Computed values

At the DFT (PBEsol) level, GeSi₅N₈ in R-3m (P = 6 GPa) shows an electron effective mass of 0.33 m_e.